{"compound": "Ta(110) with 4.9 Cl/nm² on the terrace", "system": "etch step *TaOCl + *Cl → TaOCl2(g) (the Ta is an adatom, and takes Cl from the terrace), surface area of 1.23 nm² per cell", "method": "transition-state theory on r2SCAN+rVV10", "remark": "not checked against measurements; the products lie above the transition state", "log10 of the rate constant of crossing the barrier in s⁻¹ (25 °C)": 4.2, "log10 of the rate constant of crossing the barrier in s⁻¹ (250 °C)": 7.7, "log10 of the rate constant of crossing the barrier in s⁻¹ (600 °C)": 9.6}
{"compound": "Al(CH3CH(CH2)CH3)2(CH2CHCH2)* → Al(CH3CH(CH2)CH3)(CH2CHCH2)* + CH3CH(CH2)CH3* step on an Al-terminated Ni2Al3(10-11) slab", "method": "harmonic transition-state theory on r2SCAN+rVV10//rev-vdW-DF2", "remark": "the same calculation in rev-vdW-DF2 missed its lab check on barriers; the barrier may be too low, as DFT didn't follow the whole path", "log10 of the forward rate constant in s⁻¹ (200 °C)": 9.2, "log10 of the forward rate constant in s⁻¹ (300 °C)": 9.8, "log10 of the forward rate constant in s⁻¹ (400 °C)": 10.2, "log10 of the backward rate constant in s⁻¹ (300 °C, per site at unit coverages)": 4.2, "log10 of the reaction probability per collision from the gas (300 °C)": 0.0}
{"compound": "NH3-assisted H2O2 oxidation of the Si-Si bond of the Si model cluster SiH(SiH3)(OH)-SiH3 in aqueous solution", "system": "3 additional explicit water molecules, 1 M preassociated etchant, stepwise oxidation", "method": "r2SCAN-D4/SMD//B3LYP-D4", "remark": "this method missed its lab check", "Gibbs energy of the reactant complex relative to the separated reactants (25 °C) [kJ/mol]": 10.7, "Gibbs energy of the first transition state relative to the separated reactants (Si-O forms and H transfer, 25 °C) [kJ/mol]": 33.1, "Gibbs energy of the intermediate relative to the separated reactants (adduct, 25 °C) [kJ/mol]": 24.4, "Gibbs energy of the second transition state relative to the separated reactants (Si-O forms, Si-Si breaks, O-O breaks and H transfer, 25 °C) [kJ/mol]": 19.6, "Gibbs energy of the product complex relative to the separated reactants (25 °C) [kJ/mol]": -502.6}
{"compound": "one N atom on free-standing graphene with a divacancy whose 4 rim atoms are replaced by O", "method": "transition-state theory on HSE06-D3(BJ) on r2SCAN+rVV10 geometries", "remark": "not checked against measurements; bonds of the sheet break open; rough, by a factor of ten or more; no tunnelling", "log10 of the rate of crossing the barrier through the sheet in s⁻¹ (from where it lands, 25 °C)": -22.5, "log10 of the rate of crossing the barrier through the sheet in s⁻¹ (from where it lands, 400 °C)": -2.6}
{"compound": "clean Mo(110) surface", "system": "band of the N-C stretch of CH2 bonded to two Mo and N (mixed with the N-C stretch of CH3 bonded to N; one mode per cell) at the reacting site after the step NMe2* → MeN=CH2* + H* (earlier: NMe2 is adsorbed alone), in-plane cell area of 1.1 nm²", "method": "rev-vdW-DF2", "remark": "such values missed their lab check in r2SCAN+rVV10; the product may have lower forms", "harmonic wavenumber [cm-1]": 867}
{"compound": "α-cristobalite SiO2 (101) with silanol number α_OH = 4.9 nm⁻² (single silanols)", "system": "Ni atom (in C3NiO3; bonded to 3 C, and to O of the surface) of the adsorbed product of the step Ni(CO)4 → Ni(CO)3* + CO, areal coverage of 0.61 per square nanometer", "method": "HSE06 ΔSCF on r2SCAN+rVV10 geometries", "remark": "its lab check passed, but had no case like this; its calibration, in a metal, may not carry over; the product may have lower forms; less sure for a transition metal in a compound", "core-level Ni 2p3/2 binding energy (from the vacuum level of the adsorbate-free surface, calibrated to one measured line) [eV]": 860.19}
{"compound": "bare monoclinic ZrO2(-111)", "system": "band of the antisymmetric deformation of CH3 bonded to N (mixed with the umbrella of CH3 bonded to N; the higher in wavenumber of 2 such; 2 modes per cell) at the reacting site after the step SiMe3(NMe2) → SiMe3* + NMe2*, 1.3 nm² cell", "method": "rev-vdW-DF2", "remark": "such values missed their lab check in r2SCAN+rVV10; the product may have lower forms", "harmonic wavenumber (intensity-weighted mean) [cm-1]": 1483}
{"compound": "cubic aluminium arsenide", "system": "complex of a H interstitial defect and an O-for-As substitution, charge +2, Cs symmetry, local vibrational mode: the 2nd highest of 7, a bend or wag of H across its bond to O", "method": "PBEsol at r2SCAN's lattice", "harmonic wavenumber (64-site cell, one k-point) [cm-1]": 1044}
{"compound": "amorphous ternary oxide containing gallium and zinc in a mole ratio of 1 to 2", "system": "Zn atom (neighbours O at 1.84, 1.87 and 1.92 Å; nearest metal Zn at 2.98 Å; 2.12 Å from the defect) at an O vacancy (charge +2; the missing O was bonded to 4 Zn; nearest metals Zn at 1.9 Å, Zn at 2.1 Å, Zn at 2.4 Å, Zn at 3.0 Å and Zn at 3.3 Å)", "method": "r²SCAN", "remark": "such values missed their lab check; a learned potential made the glass", "quadrupole coupling C_Q of ⁶⁷Zn [MHz]": 55.4, "field-gradient asymmetry η": 0.48}
{"compound": "SiO2/GaN(1-100) stack", "system": "O atom (bonded to 2 Si at 1.66 to 1.85 Å and 1 Ga at 1.93 Å; 4.0 Å from the defect's centre; 0.5 Å into the amorphous SiO2 from the interface) at an O vacancy (charge +2; 1.4 Å into the amorphous SiO2 from the interface) in a stack", "method": "r2SCAN ΔSCF on HSE06 geometries", "remark": "atoms' shifts narrowly missed their lab check; one small model of the interface; not converged with the cell's size", "core-level O 1s binding-energy shift (relative to the same atom without the defect) [eV]": 2.80}
{"compound": "aluminum monophosphide", "space_group": "No. 216", "system": "(1 1 1)-oriented surface, stepped cleavage, slab 19.0 Å thick, in-plane lattice vectors of 7.74 and 7.74 Å at 60° to each other, aluminum atom 1.44 Å deeper than the top atom of one face", "method": "r²SCAN", "remark": "may depend on the slab's thickness", "Bader charge [e]": 2.11, "shortest Al-P distance [Å]": 2.402}
{"compound": "β-Ga2O3", "space_group": "C2/m", "system": "Ca on Ga's site next to a vacancy of Ga, on the Ga site with 4 O neighbours at a mean 1.84 Å and the Ga site with 6 O neighbours at a mean 2.00 Å, net spin 1 μB at charge +1 and 2 μB at charge 0", "method": "DD-r2SCAN", "remark": "the same atoms are lower as another defect; the spin is unsure; may be a broken-symmetry spin state; such values missed their lab check", "relaxation energy (charge +1, from the geometry of charge 0) [eV]": 1.37, "Huang Rhys factor (charge +1, from the geometry of charge 0)": 35, "effective phonon energy (charge +1, along the +1/0 configuration coordinate) [meV]": 35, "relaxation energy (charge 0, from the geometry of charge +1) [eV]": 1.42, "Huang Rhys factor (charge 0, from the geometry of charge +1)": 33, "effective phonon energy (charge 0, along the +1/0 configuration coordinate) [meV]": 38}